Calculated properties

[DFT-r2SCAN] monoclinic Cs3NiS3 in C2/m, #12: average volume per atom = 34.3 Å^3/atom